Calculations on C15 ScIr2 (Fd-3m) with r2SCAN+rVV10 yield a lattice constant a of 7.338 Å. In the lab, it shows a = 7.346 Å (C15 Cu2Mg type).